Crystal; Symmetry; Case; Method; Remark; Result
copper chromium diselenide (CuCrSe₂); R3m; external pressure of 10 GPa; r2SCAN+rVV10; -; magnetization M 0.8 μB per atom
TlMgGaCl₆; P312; -; DFT-r2SCAN; -; m_h* (harmonic average over directions) 0.736 m₀
KTlLi₄Nb₂S₈; Pm; -; DFT-PBEsol; -; m_h* (harmonic average over directions) 1.530 m₀
β-yttrium pyrosilicate; C2/m; +2% biaxial strain parallel to (001), zero out-of-plane strain; DFT-PBEsol; without LO-TO splitting; highest Γ-point phonon frequency 1017 cm-1
NbCu₂; I4/mmm; -; DFT-r2SCAN; -; softest optical mode frequency at q = 0 (negative if unstable) 156.4 cm-1
AlS; P63/mmc; at 1.5 GPa; HSE06+D3; -; "unit-cell parameter a 3.522 Å; unit cell dimension c 15.58 Å; density 2.342 g/cm³; mean nearest-neighbour distance 2.290 Å; minimum distance from S to its nearest neighbors 2.290 Å; longest S bond length in the first coordination shell 2.290 Å"
LiAcPb2Se4; I4/mmm; -; DFT-HSE06; -; calculated smallest direct gap 1.205 eV
CaZn₂Ga₃; P6/mmm; -; HSE12+SOC; -; density of states within about 0.2 eV of the Fermi energy 0.299 states/eV per atom
Ag₂Al₅; C2/m; -; EAM (force field); -; K_0 98 GPa
GaAlNSb; Cc; -; evGW0@r2SCAN; -; calculated smallest direct gap 1.567 eV
ZrNbRe₂; P4/mmm; sheared by +2.25% between the [100] and [001] axes; DFT-r2SCAN; -; calculated band-gap energy 0.0 eV
zinc blende beryllium sulphide; -; +2% biaxial strain parallel to (110), zero out-of-plane strain; GW (G0W0@PBEsol); -; calculated smallest direct gap 6.680 eV